Computed values

At the HSE06 hybrid DFT level, an O vacancy near the interface of HfO2/SiO2 on Si(110) (1.2 Å into the amorphous SiO2 from interface 1, the upper (110) face of Si against SiO2, at a site bonded to 2 Si) (remark: one site in one model; shallow levels aren't counted; the defect moves or rebonds away from this site) shows an equilibrium charge state for any Fermi level position in the Si gap of 0.00 e.
At the TASK level, P on Si's site near the interface of Si4O5N2 on Si(001) (7.7 Å into the Si from interface 1) (remark: one site in one model; shallow levels aren't counted) shows an equilibrium charge state for any Fermi level position in the Si gap of 1 e.
At the HSE06 hybrid DFT level, H-decorated N_Si near the interface of SiO2 on Si(001), interface model 2 (located in Si, interface 1 at a distance of 8.3 Å) (remark: one site in one model; shallow levels aren't counted; the passivant doesn't stay bonded at the defect) shows an equilibrium charge state for any Fermi level position in the Si gap of 0.00 e.
At the HISS level, the O interstitial near the interfaces of a ZrO2/SiO2/Si(001) gate stack (SiO2 on the top face of Si(001), in the amorphous SiO2 0.9 Å from interface 1, 2-fold Si-coordinated at charge +1, 2-fold at charge -2) (remark: one site in one model; shallow levels aren't counted; the defect moves or rebonds away from this site; its depth differs with its charge) shows an equilibrium charge state for any Fermi level position in the Si gap of -2 e.